{"compound": "C", "space_group": "Fd-3m", "system": "interstitial H atom neighboring interstitial C, charge 0, spin 1/2, about Cs symmetry, nucleus: C with 4 C at 1.49 to 1.56 Å, 2.21 Å from the atom with the most spin, mean of 2 alike", "method": "DD-PBE0 on HSE06 geometries", "¹³C isotropic hyperfine parameter a_iso [MHz]": 36.8, "anisotropic ¹³C HFC A_aniso (A∥ = A_iso + 2A_aniso) [MHz]": 3.35, "Voronoi atomic spin population ρ [electrons]": 0.029}
{"compound": "4H-SiC", "system": "missing C atom neighboring a substitutional Ge impurity at the Si site, 4H polytype, charge +1, spin 1/2, on the hexagonal site of Si and the quasi-cubic site of C, about Cs symmetry, nucleus: C with 4 Si at 1.85 to 1.91 Å, 3.74 Å from the atom with the most spin, mean of 2 alike", "method": "DD-PBE0 on HSE06 geometries", "¹³C isotropic hyperfine parameter a_iso [MHz]": 17.0, "anisotropic ¹³C HFC A_aniso (A∥ = A_iso + 2A_aniso) [MHz]": 2.51, "Voronoi atomic spin population ρ [electrons]": 0.026}
{"compound": "alpha-Al2O3", "space_group": "R-3c", "system": "C on Al's site next to interstitial O, charge 0, spin 1/2, about C1 symmetry, nucleus: C with 3 O at 1.20 to 1.35 Å, part of the defect, 2.43 Å from the atom with the most spin", "method": "PBEsol on HSE06 geometries", "remark": "this charge is never the stable one", "¹³C isotropic hyperfine parameter a_iso [MHz]": -4.67, "anisotropic ¹³C HFC A_aniso (A∥ = A_iso + 2A_aniso) [MHz]": 7.04, "Voronoi atomic spin population ρ [electrons]": 0.057}
{"compound": "α-quartz SiO2", "space_group": "P3_221", "system": "missing Si atom neighboring a substitutional C impurity at the Si site, charge -3, spin 1/2, about C1 symmetry, nucleus: C with 3 O at 1.20 to 1.35 Å, part of the defect, 6.07 Å from the atom with the most spin", "method": "HSE", "remark": "HSE06, which gave the structure, may spread the hole too far", "¹³C isotropic hyperfine parameter a_iso [MHz]": 0.00, "anisotropic ¹³C HFC A_aniso (A∥ = A_iso + 2A_aniso) [MHz]": 0.06, "Voronoi atomic spin population ρ [electrons]": 0.000}
{"compound": "wurtzite AlN", "system": "interstitial C atom, charge +1, spin 1/2, about Cs symmetry, nucleus: C with 1 N at 1.24 Å and 2 Al at 1.95 to 1.96 Å, part of the defect, 1.24 Å from the atom with the most spin", "method": "PBEsol on HSE06 geometries", "¹³C isotropic hyperfine parameter a_iso [MHz]": -12.5, "anisotropic ¹³C HFC A_aniso (A∥ = A_iso + 2A_aniso) [MHz]": 32.0, "Voronoi atomic spin population ρ [electrons]": 0.276}